PBE0-D3(BJ)//ωB97X-D3(BJ) gives the gas-phase ion-pair formation e⁻ + GeMeCl2 → GeMeCl⁺ + Cl⁻ + e⁻ (remark: not checked against measurements) a reaction threshold energy from thermochemistry at 0 K of 7.88 eV. LAK ΔSCF on r2SCAN geometries predicts that an In atom (neighbours O at 2.01, 2.06, 2.12, 2.25 and 2.29 Å; nearest metal Zn at 3.02 Å; 2.56 Å from the defect) at interstitial H (charge +1; as a hydroxyl; nearest metals Zn at 2.3 Å, In at 2.6 Å, In at 2.7 Å, In at 2.8 Å and In at 2.8 Å) in a-InZnO (In:Zn = 2:1) (remark: not checked against measurements; a learned potential made the glass; without the cell's charged background, about 0.2 eV higher per unit of positive charge) has an In 3d BE shift vs. mean In BE of the defect-free film of -0.04 eV. LAK on r2SCAN geometries predicts that a Zn atom (bonded to 5 O; to 6 O without the defect; 2.48 Å from the defect) at interstitial H (charge -1; as H on metal; nearest metals In at 1.9 Å, Zn at 1.9 Å, Zn at 2.5 Å, In at 3.2 Å and In at 3.3 Å) in non-crystalline InGaZnO4 formed by cooling at 3 kelvin per picosecond (remark: such values missed their lab check; a learned potential made the glass; usually not the lowest form at this charge; includes a lasting rearrangement of the glass; the sign means little, as η is near 1) has an electric quadrupole interaction constant C_Q(⁶⁷Zn) of 21.8 MHz. rev-vdW-DF2 predicts that the reaction CpH* → (Cp)* + H* on Si-terminated IrSi(011) (axes b < a < c) (remark: not checked against measurements) has a reaction energy at infinite separation of the adsorbed species of 0.41 eV. HSE06+D3(BJ) predicts that V_O near the a-SiO2/1L-MoS2 interface (2.7 Å into the amorphous SiO2 from interface 1, at a site bonded to 2 Si) (remark: one site in one model; one charge is only metastable; this method missed its lab check) has a CTL (+1/0) referenced to the VBM of single-layer MoS2 of -0.31 eV, a transition level below conduction band of monolayer MoS2 (+1/0) of 2.43 eV, a (+1/0) charge transition level above the VBM of amorphous SiO2 of 2.40 eV and a trap level (+1/0) below E_C of a-SiO2 of 5.07 eV. transition-state theory on HSE06-D3(BJ)//r2SCAN+rVV10 with a ωB97M-V cluster correction predicts that the reaction GeCl2(g) + Cl* → GeCl3* (insertion in a surface bond) at a surface Si atom on Cl-covered Si(110) (1.25 nm² cell) (remark: not checked against measurements; includes the strain of a crowded layer) has a log10 of the number of barrier crossings per second per free site from the gas at 1 Torr, 400 °C of -13.1, a log10 of the number of barrier crossings per second per free site from the gas at 1 Torr, 600 °C of -9.8, a log10 of the number of barrier crossings per second per free site from the gas at 1 Torr, 800 °C of -7.6, a log10 of the number of barrier crossings per second per free site from the gas at 1 Torr, 1000 °C of -6.2, a log10 k (s⁻¹) for barrier crossing from the adsorbed state, 400 °C of -5.2 and a log10 k (s⁻¹) for barrier crossing from the adsorbed state, 600 °C of -1.3. CCSD(T)//ωB97X-D3(BJ) gives electron-impact cracking of GeBr3 gas to GeBr2⁺ + Br + 2e⁻ (remark: not checked against measurements) a reaction threshold energy from thermochemistry at 0 K of 11.08 eV. r2SCAN ΔSCF on r2SCAN+rVV10 geometries predicts that a surface O atom (bonded to H, and to O of the adsorbate; donating an H bond to O; 1.4 Å above the adsorbate-free surface's top heavy atom) beside reacted atomic O (turned into HO2 (with OH from the slab, on Mg)) on hydroxyl-terminated MgO(111) with 13.1 bridging OH groups per square nanometer (coverage 1.09 per nm²) (remark: other products may be lower; less sure, as electrons probably drifted into a level that the hole pulls down) has an O 1s BE (vs. E_vac of the adsorbate-free surface, one-point calibration to experiment) of 536.18 eV, a ΔBE(O 1s) vs. the substrate peak of 3.95 eV and a final-state term of ΔE_B(O 1s) relative to the substrate peak of 0.25 eV. HSE06 (partly with r2SCAN force constants) + T-matrix and Boltzmann transport predicts that an Ag-for-C substitution in 4H-SiC (4H polytype, hexagonal (h) C site, charge +3, no free-carrier scattering, 1e20 defects/cm³) (remark: the same calculation in r2SCAN missed its lab check on dopants that give free carriers; the defect's scattering is probably a little low; from a small supercell, whose images affect the defect strongly) has a mode-averaged phonon-defect scattering rate at ν = 2 THz of 160 ns⁻¹, a mode-averaged phonon-defect scattering rate at ν = 3 THz of 9.1 ns⁻¹, a mode-averaged phonon-defect scattering rate at ν = 4 THz of 12 ns⁻¹, a mode-averaged phonon-defect scattering rate at ν = 6 THz of 37 ns⁻¹, a mode-averaged phonon-defect scattering rate at ν = 8 THz of 120 ns⁻¹ and a mode-averaged phonon-defect scattering rate at ν = 12 THz of 140 ns⁻¹. HSE06 on r2SCAN geometries predicts that a Zn atom (bonded to 4 O at 1.94 to 2.08 Å) in amorphous In-Ga-Zn oxide (In:Ga:Zn = 3:1:2) (defect-free, quenched sample 1) (remark: such values missed their lab check; a learned potential made the glass) has an electric quadrupole interaction constant C_Q(⁶⁷Zn) of 17.9 MHz. rev-vdW-DF2 gives HCHO on Mo(110) (remark: this method missed its lab check on binding energies) a harmonic free energy of adsorption at 10 Pa and 200 °C of -1.12 eV, a harmonic free energy of adsorption at 10 Pa and 300 °C of -0.86 eV and a harmonic free energy of adsorption at 10 Pa and 400 °C of -0.60 eV. LC-ωPBE-D3(BJ)/SMD//B3LYP-D4 with no outer waters gives the aqueous conversion of [Sn(NH3)3(H2O)2]²⁺ (roughly square pyramidal, singlet) to [Sn(NH3)3(H2O)]²⁺ (seesaw, singlet) (balanced by liquid water) (remark: not checked against measurements) a change in standard Gibbs free energy at 25 °C of -7.5 kJ mol⁻¹.